| compound | symmetry | system | theory | density of states within about 0.2 eV of the Fermi energy [states/eV per atom] |
|---|---|---|---|---|
| TiCuGe | P-62m | on the lattice of TiPdGe | HSE12+SOC | 0.570 |